DFT results

Q: What does r²SCAN+rVV10 give for H2 adsorbed on Ru(0001), with a quarter layer of O in hcp hollows (2×2) (coverage 0.99 per nm², intact) (remark: partly dissociated, with a bond stretched by over 18%)?
A: The Bader charge on the adsorbate (net, positive for electron loss) is -0.02 e and the adsorption-induced work function change is -0.16 eV.